Ni<sub>3</sub>O<sub>4</sub> (space group Cmmm) by Boltzmann equation in r2SCAN+U (remark: without scattering by spins) -> ratio of the lattice thermal conductivity in r2SCAN+U at 300 K in the best direction to that in the worst 2, lattice thermal conductivity in r2SCAN+U at 300 K in the worst direction 17.4 W/(m K), mean lattice thermal conductivity at 300 K by the Boltzmann equation in r2SCAN+U 23.74 W/(m K)
RaNiO(O<sub>2</sub>) (space group Cmc2<sub>1</sub>) by Boltzmann equation in r2SCAN+U (remark: without scattering by spins) -> ratio of the lattice thermal conductivity in r2SCAN+U at 300 K in the best direction to that in the worst 2.1, lattice thermal conductivity in r2SCAN+U at 300 K in the worst direction 1.17 W/(m K), mean lattice thermal conductivity at 300 K by the Boltzmann equation in r2SCAN+U 1.79 W/(m K)